GaMnGe (P4/nmm)
functional: DFT-r2SCAN
density of states within about 0.4 eV of the Fermi level: 0.451 states/eV per atom
spin polarisation near the Fermi level: -19.31 %
shear modulus (Hill average): 51.37 GPa
Young's modulus (Hill average): 114.3 GPa
elastic constant C11: 86.41 GPa
elastic constant C12: 5.90 GPa

RhLaSb2 (C2/m), neutral point defect Sb_i, 32-atom cell, μi = μi(pure element)
functional: PET-OMat-S (machine-learned potential)
formation energy: 1.95 eV

CuIrHfSc(1 1 0) surface (F-43m), 4.5 Å thick film
functional: vdW-DF3-opt2
remark: doubtful: it includes the strain energy of another functional's geometry
surface energy: 1.63 J/m2

SnPt5 (Cmmm)
functional: DFT-r2SCAN
density of states within about 0.4 eV of the Fermi level: 0.753 states/eV per atom

Ta2WMo6, (100) film, about 12 Å thick (on the ordered crystal's own axes), with Ti for the outermost Mo
functional: HISS+SOC
theoretical band gap: 0.00 eV

WMoS4, Sc substituting for Mo in a sheet, 1 in 6
functional: DFT-r2SCAN
remark: doubtful
substitution energy: 0.07 eV

CsMnBiCl6 (P312), (11-20) surface, 10.2 Å film
functional: AM05
magnetic moment: 0.56 μB/atom

Hg3ZnBa8O12 (P1)
functional: DFT-HSE06
formation energy: -1.97 eV/atom

AlBP2 (Pmn21), (100) surface, 8.6 Å film
functional: DFT-r2SCAN
ionization potential: 5.50 eV

ScInAl4N6 (Cm)
functional: SCAN
remark: doubtful: it includes the strain energy of another functional's geometry
energy of mixing from ScAl2N3 and InAl2N3 in the Cm structure: 0.413 meV/atom

In3Sr2Ba(1 0 1) surface (P4/mmm), 7.7 Å thick film
functional: HSE12s
work function: 2.91 eV

ZnHgBeTe3(0 1 0) surface (Imm2), 8.5 Å thick film
functional: DFT (LDA)
electron affinity: 3.91 eV

Lu2Cu2In (P4/mbm)
functional: DFT-PBEsol
density of states within about 0.2 eV of the Fermi level: 0.704 states/eV per atom

CrCu2Na2Te4 (C2/m)
functional: DFT-r2SCAN
shortest distance between two atoms: 2.600 Å

Y5Ge3 (Fmmm), point defect In_Ge (9-fold site), 1 out of 12
functional: DFT-r2SCAN
lattice constant a: 11.03 Å
lattice constant b: 11.09 Å
lattice constant c: 13.32 Å
mean distance from the doped site to its 9 nearest neighbours: 3.079 Å
change in volume per atom: 1.125 %

Mg2PN3 (Cmc21), Ir substituting for Mg, 1 in 12
functional: DFT-r2SCAN
substitution energy: 5.68 eV